Crystal  Symmetry  Functional  Density of states within about 0.2 eV of the Fermi level [states/eV per atom]  Shear modulus (Hill average) [GPa]  Young's modulus (Hill average) [GPa]  Elastic constant C11 [GPa]  Elastic constant C12 [GPa]  Elastic constant C13 [GPa]
ZrCuAl  P-62m, no. 189  DFT-HSE06  0.269  76.67  191.6  216.5  74.99  95.15